Computed values

amorphous SiO2 with a surface OH density of 4.1 nm⁻², band of the bend of OH bonded to Si (mixed with the Si-O stretch of OH bonded to Si; motion of the slab's own bonds; the 3rd highest in wavenumber of 3 such; 2 modes per cell) at the reacting site before the step O-H* + SiMe3(OMe) → O-SiMe2(OMe)* + CH4, slab model with a cell area of 1.5 nm² / DFT-PBEsol (remark: such values missed their lab check in r2SCAN+rVV10; one small patch, and a learned potential made the glass) / harmonic freq. (intensity-weighted avg.) 844 cm-1
Ru(0001), with a quarter layer of O in hcp hollows (2×2), band of the antisymmetric C-H stretch of CH3 bonded to Ru (2 modes per cell) at the reacting site after the step InMe3 → InMe2* + Me*, slab model with a cell area of 1.0 nm² / DFT-PBEsol (remark: such values missed their lab check in r2SCAN+rVV10; another conformer than in r2SCAN+rVV10; the product may have lower forms) / harmonic freq. (intensity-weighted avg.) 2982 cm-1
4H-SiC (space group P63mc), Ga on Si's site next to Mg on Si's site, 4H polytype, charge -1, Cs symmetry, local vibrational mode: the 3rd highest of 3, mostly of atoms other than the defect's Mg, in a phonon gap / HSE06 at r2SCAN's lattice (remark: its lab check passed, but had no case like this; the ground state's spin is unsure) / wave number within the harmonic approximation 639 cm-1
GaN, defect pair of a B-for-Ga substitution and an In-for-Ga substitution, charge +1, C1 symmetry, local vibrational mode: the 5th highest of 9, mostly of atoms other than the defect's B, in a phonon gap / DFT (r2SCAN) (remark: its lab check passed, but had no case like this) / wave number within the harmonic approximation 490 cm-1
hydroxylated m-HfO2(-111) with 2.3 terminal and 2.3 bridging OH groups per nm², band of the skeletal bend at CH bonded to two C (mixed with the C-C stretch of CH bonded to two C; C-N stretch of NH bonded to C and Hf; the highest in wavenumber of 3 such; one mode per cell) at the reacting site after the step OH* + aniline → NHPh* + H2O, slab model with a cell area of 1.3 nm² / rev-vdW-DF2 (remark: such values missed their lab check in r2SCAN+rVV10; the product may have lower forms) / wave number (harmonic) 828 cm-1
clean alpha-Al2O3 (0001), band of the Al-O stretch of O bonded to two Al and Hf (one mode per cell) at the reacting site after the step HfCl4 → HfCl3* + Cl*, slab model with a cell area of 1.4 nm² / r2SCAN+rVV10 (remark: such values missed their lab check in r2SCAN+rVV10; other bonds also changed, which the equation doesn't show; the product may have lower forms; less sure, as it couples to atoms that were held) / wave number (harmonic) 738 cm-1
CdTe, defect pair of an Ag-for-Cd substitution and a P-for-Te substitution, charge -1, C3v symmetry, local vibrational mode: the highest of 2, 2-fold degenerate / PBEsol at r2SCAN's lattice / vibrational wavenumber in the harmonic approximation using a cell with 64 sites and a single k point 287 cm-1
(0001)-oriented β-Si3N4 with 6.0 NH2 and 6.0 NH surface species per nm², band of the torsion of NH2 bonded to Hf (mixed with the wag of NH2 bonded to Hf; one mode per cell) at the reacting site before the step N-HfCl(NH2)2* + NH3 → N-Hf(NH2)3* + HCl (earlier: HfCl4 binds at N-H and loses Cl as HCl, then NH3 replaces the grafted group's Cl with NH2, releasing HCl (twice)), slab model with a cell area of 1.5 nm² / r2SCAN+rVV10 (remark: such values missed their lab check in r2SCAN+rVV10; less sure, as it couples to atoms that were held) / wave number (harmonic) 479 cm-1 / harmonic frequency of the deuterated isotopologue (D replacing H) 367 cm-1
hexagonal La2O3, defect pair of an Al-for-La substitution and an Y-for-La substitution, charge 0, C1 but nearly Cs symmetry, local vibrational mode: the highest of 4, mainly a stretch of O-Al / PBEsol at r2SCAN's lattice (remark: its lab check passed, but had no case like this) / wave number within the harmonic approximation 669 cm-1
H-terminated Si(100)-(2×1) (one H per dimer atom), band of the bend of SiH bonded to three Si (8 modes per cell) at the reacting site after the step Si-H* + MoOCl4 → Si-MoOCl3* + HCl, slab model with a cell area of 1.2 nm² / DFT-PBEsol (remark: the product may have lower forms) / harmonic freq. (intensity-weighted avg.) 585 cm-1